{"compound": "wurtzite GaN doped with 33.3% Lu on the cation sites", "system": "(0001) film at +2% biaxial strain, one quasi-random Ga32Lu16N48 cell", "method": "DFT-LDA", "remark": "not checked against measurements", "lattice constant a [Å]": 3.394, "lattice constant c [Å]": 5.097}
{"compound": "low-cristobalite SiO2(101) (single-silanol coverage: 4.9 nm⁻²)", "system": "band of the rock of CH3 bonded to two Al (mixed with the Si-O stretch of OH bonded to Al and Si; the higher in wavenumber of 2 such; one mode per cell) at the reacting site after the step O-SiMe3* + Al2Me6 → O-Al2Me5* + SiMe4 (earlier: SiMe3(NMe2) binds at O-H and loses NMe2 as HNMe2), 1.6 nm² cell", "method": "r2SCAN+rVV10", "remark": "not checked against measurements; the product may have lower forms", "infrared intensity (per cell, field normal to the surface) [km/mol]": 4.6}
{"compound": "amorphous In-Zn-O with In:Zn = 2:1", "system": "In atom (bonded to 6 O at 2.11 to 2.27 Å), defect-free, quenched sample 4", "method": "DFT (r2SCAN)", "remark": "such values missed their lab check, which had only other elements; a learned potential made the glass", "quadrupole coupling C_Q of ¹¹⁵In [MHz]": 172, "field-gradient asymmetry η": 0.48}
{"compound": "H adatom on Ru(10-15) precovered with 23.6 B atoms per nm²", "system": "1.35 nm² cell", "method": "r2SCAN+rVV10//rev-vdW-DF2", "remark": "the same calculation in rev-vdW-DF2 missed its lab check on clean surfaces; the search may have missed a lower arrangement of the layer", "formation energy (against H2(g)) [eV]": -0.75, "change in adsorption energy from the clean surface (positive if weaker) [eV]": 0.01}